optB88-vdW gives a Pb-on-Zr substitution (Pb_Zr) (next to 6 N) in Zr3CN2 [P-3m1] (sublattice concentration 1/12) a mean density of states in a window of roughly ±0.4 eV centred on E_F of 0.242 states/eV per atom.